Calculated properties

r2SCAN+rVV10 run on ZrS3 (Cmcm), (170) surface, ending in S over S, Zr, S, S, S, S, Zr, S and Zr finished: isotropic surface stress f (tensile positive) = 0.2 N/m
r²SCAN run on Sc-Pt-Sn compound ScPtSn (P-62c, #190), (10-10) face, Sc termination above Sc and 2 Pt finished: isotropic surface stress f (tensile positive) = 1.7 N/m
r2SCAN+rVV10 run on (010)-oriented Mg2 Se1 Te1 surface (Cm, #8), Mg2 Se1 Te1 termination above Mg2 Se1 Te1 finished: isotropic surface stress f (tensile positive) = 0.1 N/m
r²SCAN run on CaO2 (calcium oxide) (C2/c, #15), (10-1) face, O termination above Ca finished: isotropic surface stress f (tensile positive) = 1.5 N/m
r²SCAN run on Sr-Au-Sn compound SrAu2Sn2 (P4/nmm, #129), (100) face, SrAu2Sn2 termination above SrAu2Sn2 finished: isotropic surface stress f (tensile positive) = 1.5 N/m
r2SCAN+rVV10 run on Li-Sr-Bi compound LiSrBi (Pnma, #62), (001) face, Li termination above Bi finished: isotropic surface stress f (tensile positive) = 0.6 N/m
r²SCAN run on (100)-oriented Li2Ag4P6O18·2H2O surface (P-1, #2), AgO2 termination above H finished: isotropic surface stress f (tensile positive) = 0.1 N/m
r2SCAN+rVV10 run on CsAuTe (cesium gold telluride) (Pmma, #51), (001) face, CsTe termination above 2 Au finished: isotropic surface stress f (tensile positive) = 0.1 N/m